Computed values

PBEsol run on Sr3Hf2TiO9 [P4/mmm] finished: CBM effective mass = 0.67 m_e
PBEsol run on ordered MoSe0.5S1.5, 2D sheet, uniaxially strained by +2.4% along a shortest lattice vector, transverse dimensions unchanged finished: CBM effective mass = 0.45 m_e
PBEsol run on ZrNBr, sheet, -2% biaxial strain in its plane finished: CBM effective mass = 0.55 m_e
r²SCAN run on trigonal Sc3C2Br [#164] finished: CBM effective mass = 0.50 m_e